Calculated properties

r²SCAN+U, with Eu²⁺ and U = 5 eV run on ZnEu2H4Br2 (C2, #5) finished: band gap with the 4f electrons by r2SCAN+U = 2.98 eV
r²SCAN+U run on Mn3TlO6 (Cm, #8) finished: calculated least direct gap = 1.37 eV